Formula & Symmetry & Case & Functional & Remark & Result \\
\hline
Al$_3$As$_2$Sb & No. 119 & - & AM05 & - & bulk modulus 63 GPa \\
In$_2$AlP$_2$As & No. 156 & - & DFT (PBE) & - & volume 25.4 Å³/atom \\
VAl$_3$O$_6$ & No. 146 & -3% (0001) biaxial strain, out-of-plane dimension fixed & DFT (PBE) & - & largest spin moment on one atom 1.454 μB; mean in-plane stress, positive in tension -19.08 GPa \\
Ca$_2$HfZrO$_6$ & No. 123 & - & DFT (PBE) & doubtful: it includes the strain energy of another functional's geometry & formation energy -3.24 eV/atom \\
LiNiAl2 & Fm-3m & - & optB88-vdW & - & formation energy -0.49 eV/atom \\
Mn$_3$Sn & No. 194 & -0.5% equibiaxial strain in (0001) & DFT (PBEsol) & - & volume 13.2 Å³/atom \\
InGaAsSb & R3m & - & DFT (PBEsol) & - & formation energy -0.16 eV/atom \\
Ca$_2$N & No. 166 & - & DFT (PBE) & - & computed band gap 0.00 eV \\